According to HSE06, Co on Ti's site in rutile TiO2 (P42/mnm) (charge +2, spin 3/2, about Cs symmetry, nucleus: Co with 6 O at 1.81 to 1.91 Å, part of the defect, 1.83 Å from the atom with the most spin) (remark: not checked against measurements; a lower, rearranged state exists) has a ⁵⁹Co NQCC of 53.1 MHz and an EFG asymmetry parameter η of 0.51.
According to HSE06, Co_{i} in alpha-Al2O3 (#167) (charge +2, spin 3/2, about Ci symmetry, nucleus: Co with 6 O at 1.98 to 1.99 Å and 2 Al at 2.25 Å, part of the defect and with the most spin) (remark: not checked against measurements; the sign means little, as η is near 1) has a ⁵⁹Co NQCC of 142 MHz and an EFG asymmetry parameter η of 0.94.